First-principles data

Q: What does DFT-HSE06 give for Tl2PdSnSe4 in I4/mcm?
A: The calculated min. direct gap is 1.47 eV and the calculated SOC-corrected band gap is 0.61 eV.